First-principles data

We ran DFT-r2SCAN on intermetallic Sr4Pt2Ag (R-3m) and found that its elastic constant (C11) is 59.3 GPa, its elastic constant (C12) is 30.1 GPa, its elastic constant (C13) is 31.6 GPa, its elastic constant (C33) is 55.8 GPa, its elastic constant (C44) is 21.5 GPa and its elastic constant (C14) is 5.4 GPa.

We ran DFT-r2SCAN on SrErCuS3 (Cmcm) and found that its elastic constant (C44) is 0.6 GPa, its elastic constant (C55) is 38.9 GPa and its elastic constant (C66) is 47.9 GPa.

When Zr8C5 (zirconium carbide) (R-3m) is calculated with DFT-r2SCAN, the elastic constant (C11) is 327 GPa, the elastic constant (C12) is 90.0 GPa, the elastic constant (C13) is 78.6 GPa, the elastic constant (C33) is 287 GPa, the elastic constant (C44) is 84.2 GPa and the elastic constant (C14) is 12.5 GPa.

We ran DFT-r2SCAN on La5Cu3 (P4/mmm) and found that its elastic constant (C11) is 74.1 GPa, its elastic constant (C12) is 29.7 GPa, its elastic constant (C13) is 26.8 GPa, its elastic constant (C33) is 59.6 GPa, its elastic constant (C44) is 22.4 GPa and its elastic constant (C66) is 17.6 GPa.

When CaCu2Ga (R-3m) is calculated with DFT-r2SCAN, the elastic constant (C11) is 170 GPa, the elastic constant (C12) is 56.9 GPa, the elastic constant (C13) is 17.7 GPa, the elastic constant (C33) is 91.8 GPa, the elastic constant (C44) is 15.5 GPa and the elastic constant (C14) is 2.7 GPa.

When Rh5Ge3 (rhodium germanide) (Pbam) is calculated with DFT-r2SCAN, the elastic constant (C44) is 83.7 GPa, the elastic constant (C55) is 94.4 GPa and the elastic constant (C66) is 52.4 GPa.

When La6As5F (C2/m) is calculated with r2SCAN+rVV10, the elastic constant (C46) is 14.3 GPa.

We ran DFT-r2SCAN on intermetallic NiPd2Sn4 (R-3m) and found that its elastic constant (C11) is 148 GPa, its elastic constant (C12) is 93.7 GPa, its elastic constant (C13) is 74.5 GPa, its elastic constant (C33) is 170 GPa, its elastic constant (C44) is 51.0 GPa and its elastic constant (C14) is 7.7 GPa.

We ran DFT-r2SCAN on intermetallic La5Al4 (C2/m) and found that its elastic constant (C11) is 81.9 GPa, its elastic constant (C12) is 32.5 GPa, its elastic constant (C13) is 31.8 GPa, its elastic constant (C22) is 86.6 GPa, its elastic constant (C23) is 36.9 GPa and its elastic constant (C33) is 58.5 GPa.

When Ca3N2 (calcium nitride) (Ia-3) is calculated with DFT-r2SCAN, the elastic constant (C11) is 120 GPa, the elastic constant (C12) is 49.2 GPa and the elastic constant (C44) is 36.6 GPa.

When Mn3O5F (P-1) is calculated with r2SCAN+U, the elastic constant (C45) is 30.6 GPa, the elastic constant (C46) is 11.5 GPa and the elastic constant (C56) is 35.1 GPa.

We ran DFT-r2SCAN on intermetallic Pd2Pt2Sn (C2/m) and found that its elastic constant (C44) is 48.9 GPa, its elastic constant (C55) is 36.7 GPa, its elastic constant (C66) is 42.9 GPa, its elastic constant (C15) is -32.4 GPa, its elastic constant (C25) is 5.0 GPa and its elastic constant (C35) is 16.4 GPa.

We ran DFT-r2SCAN on intermetallic Ca8MgRh2 (C2/m) (remark: elastically unstable) and found that its elastic constant (C46) is -0.1 GPa.

When C12H8AgF6N6P (P-1) is calculated with r2SCAN+rVV10, the elastic constant (C45) is 0.5 GPa, the elastic constant (C46) is -8.6 GPa and the elastic constant (C56) is -2.3 GPa.

When BaMg4In (Cmcm) is calculated with DFT-r2SCAN, the elastic constant (C44) is 8.6 GPa, the elastic constant (C55) is 32.4 GPa and the elastic constant (C66) is 21.7 GPa.

When Fe2InSnO6 (iron indium tin oxide) (P1) is calculated with r2SCAN+U, the elastic constant (C24) is 5.1 GPa, the elastic constant (C25) is -2.7 GPa, the elastic constant (C26) is -2.3 GPa, the elastic constant (C34) is 2.4 GPa, the elastic constant (C35) is -3.7 GPa and the elastic constant (C36) is -1.6 GPa.